r2SCAN+rVV10 gives an Y2AsSe(110) slab (No. 123) a work function of 2.9 eV.

r2SCAN+rVV10 predicts that the (110) surface of LiRhAl2 (Fm-3m) has a work function of 4.2 eV.

r2SCAN+rVV10 predicts that the (111) surface of La3PbO (Pm-3m) has a work function of 3.2 eV.

r2SCAN+rVV10 predicts that a CaIr2Ge2(001) slab (No. 139) has a work function of 2.4 eV.

r²SCAN predicts that a ThMg2Sn2(113) slab (No. 123) has a work function of 3.9 eV.

r2SCAN+rVV10 gives a SrIr2Ge2(001) slab (No. 139) a work function of 1.8 eV.

r2SCAN+rVV10 gives a LaRhSn2(001) slab (No. 63) a work function of 4.1 eV.

r²SCAN predicts that a Sc2Au(013) slab (No. 62) has a work function of 3.6 eV.

r2SCAN+rVV10 gives a ZrAu2Zn(211) slab (No. 225) a work function of 4.2 eV.